Calculated properties

## InGaZnO4 (P2/m), interstitial N, Ga and Zn ordered in rows, charge +1, spin 1, about Cs symmetry, nucleus: In with 6 O at 2.10 to 2.31 Å, 2.95 Å from the atom with the most spin
DD-PBE0 on HSE06 geometries results
remark: this charge is never the stable one; the isotropic part lacks core polarization
isotropic ¹¹⁵In hyperfine coupling a: 21.0 MHz
axial ¹¹⁵In hyperfine coupling b (A∥ = a + 2b): 3.62 MHz

## bixbyite In2O3, V_In, charge 0, spin 1/2, on the In site with 6 O at a mean 2.19 Å, about C2 symmetry, nucleus: In with 6 O at 2.11 to 2.22 Å, 4.83 Å from the atom with the most spin, mean of 2 alike
PBEsol on HSE06 geometries results
remark: the isotropic part lacks core polarization
isotropic ¹¹⁵In hyperfine coupling a: -1.48 MHz
axial ¹¹⁵In hyperfine coupling b (A∥ = a + 2b): 0.99 MHz